Simulation summary

At the transition-state theory on rev-vdW-DF2//r2SCAN+rVV10 level, the reaction Ru(tmm)(CO)3 → Ru(tmm)(CO)2* + CO (Ru(tmm)(CO)3 = tricarbonyl(trimethylenemethane)ruthenium) on Cl-covered m-HfO2(-111) (terminal: 2.3 nm⁻², bridging: 6.9 nm⁻²) (cell footprint 1.31 nm², gas pressure set to 10 Pa) (remark: this method missed its lab check on sticking probabilities; includes the strain of a crowded layer) shows an activation energy of the reaction from the adsorbed state, from the local Arrhenius slope at 250 °C of 1.83 eV, a log k (base 10, k in s⁻¹) for the surface reaction from the adsorbed state at 250 °C of -3.5, a common logarithm of the rate coefficient for the reverse process (per second) at 250 °C of 7.9 and a base-10 logarithm of the reactive sticking coefficient, 250 °C of -17.4. According to transition-state theory on HSE06-D3(BJ)//r2SCAN+rVV10, the reaction CCTBA → Co2(CO)5(C6H10)* + CO (CCTBA = dicobalt hexacarbonyl tert-butylacetylene) at a full inhibitor layer of (dimethylamino)trimethylsilane (bound by SiMe3(NMe2) + H* → SiC3H9* + C2H7N; 2.8 per nm²), less one molecule per cell, on amorphous SiO2 with 4.1 OH per nm² (1.45 nm² cell, gas at 10 Pa) (remark: not checked against measurements; from a constrained structure, not a true saddle; its electronic state is in doubt; one patch of a glass that a learned potential made; the slab has a lower form; with estimated vibrations) has an activation energy of the reaction from the adsorbed state, from the local Arrhenius slope at 250 °C of 1.49 eV, a log k (base 10, k in s⁻¹) for the surface reaction from the adsorbed state at 250 °C of 0.2, a common logarithm of the rate coefficient for the reverse process (per second) at 250 °C of 11.2 and a base-10 logarithm of the reactive sticking coefficient, 250 °C of -10.7. At the transition-state theory on optB88-vdW//r2SCAN+rVV10 level, the reaction MoO2Cl2 → MoO2Cl2 (which only trades Cl with the surface, and is left with no bond to it) on c(2×2)-Cl phase on Cu(100), half a monolayer in the fourfold hollow sites (cell footprint 1.01 nm², gas pressure set to 10 Pa) (remark: r2SCAN+rVV10 missed its lab check on sticking probabilities; a higher saddle may lie on the way; the saddle may be that of another motion) shows an activation energy of the reaction from the adsorbed state, from the local Arrhenius slope at 250 °C of 0.65 eV, a log k (base 10, k in s⁻¹) for the surface reaction from the adsorbed state at 250 °C of 5.2 and a log10 of the forward rate per site in s⁻¹ at 250 °C, ignoring the reverse reaction of -3.3. According to transition-state theory on optB88-vdW//r2SCAN+rVV10, the reaction [C4H10Si]H* + MoCl5 → [C4H10Si]MoCl4* + HCl at a full inhibitor layer of butylsilane (bound by SiH3(nBu) → SiC4H11* + ½ H2; 5.6 per nm²), less one molecule per cell, on bare TiN(100) surface (cell footprint 1.78 nm², gas pressure set to 10 Pa) (remark: not checked against measurements; a lower path may exist; from a constrained structure, not a true saddle; other bonds change too; the adsorbed precursor is ionized, so this holds only at about one per cell; the true top may be higher; with estimated vibrations) has an activation energy of the reaction from the adsorbed state, from the local Arrhenius slope at 400 °C of 3.28 eV and a log k (base 10, k in s⁻¹) for the surface reaction from the adsorbed state at 400 °C of -13.8. According to transition-state theory on rev-vdW-DF2//r2SCAN+rVV10, the reaction Hf(NMe2)4 → C8H23HfN4* + H* (by C-H scission; Hf(NMe2)4 = tetrakis(dimethylamido)hafnium) at a full inhibitor layer of phenol (bound by phenol → C6H5O* + ½ H2; 2.5 per nm²) on bare Ru(0001) surface (cell footprint 1.57 nm², gas pressure set to 10 Pa) (remark: not checked against measurements; with estimated vibrations) has an activation energy of the reaction from the adsorbed state, from the local Arrhenius slope at 250 °C of 0.72 eV, a log k (base 10, k in s⁻¹) for the surface reaction from the adsorbed state at 250 °C of 1.7, a common logarithm of the rate coefficient for the reverse process (per second) at 250 °C of 5.3 and a base-10 logarithm of the reactive sticking coefficient, 250 °C of -11.3.